First-principles data

## InGaZnO4 in a low-density amorphous state at 4.75 g/cm³, O atom (bonded to 1 In, 1 Ga and 1 Zn at 1.83 to 2.06 Å), defect-free, quenched sample 1
r2SCAN with semicore states results
remark: such values missed their lab check; a learned potential made the glass
quadrupole coupling C_Q of ¹⁷O: 5.02 MHz